Simulation summary

PBEsol predicts that the (110) surface plane of LaYInGa (F-43m) (5.3 Å thick) has a density of states within about 0.2 eV of the Fermi energy of 1.045 states/eV per atom.

MGGAC gives a freestanding sheet of Ag2CrBr6 (R-3) (1 monolayer) a density of states within about 0.2 eV of the Fermi energy of 0.723 states/eV per atom, a spin polarisation of the electronic states near the Fermi level of 70.82 % and a maximum local spin moment of 3.026 μ_B.

PBEsol predicts that the (100) surface plane of LaFeSi2 (Cmcm) (8.2 Å thick) has a density of states within about 0.2 eV of the Fermi energy of 0.748 states/eV per atom, a spin polarisation of the electronic states near the Fermi level of -64.19 % and a maximum local spin moment of 1.174 μ_B.

HSE06 gives the (001) surface plane of Ca3Ir2Zn3 (Cmcm) (7.4 Å thick) a density of states within about 0.2 eV of the Fermi energy of 0.147 states/eV per atom.